amorphous InGaZnO₄ cooled from the melt at 3 K/ps, Ga atom (with a share of the trapped electrons; neighbours O at 1.88, 1.94 and 1.97 Å; nearest metal Zn at 2.44 Å; 1.76 Å from the defect) at an O vacancy (charge 0; the missing O was bonded to 1 In, 1 Ga and 2 Zn; nearest metals Zn at 1.7 Å, Ga at 1.8 Å, Zn at 2.3 Å, In at 2.4 Å and Zn at 2.9 Å)
functional: LAK on r2SCAN geometries
remark: such values missed their lab check; a learned potential made the glass; the sign means little, as η is near 1
⁷¹Ga quadrupole coupling constant (C_Q): 28.8 MHz
asymmetry parameter of the nuclear quadrupole interaction: 0.97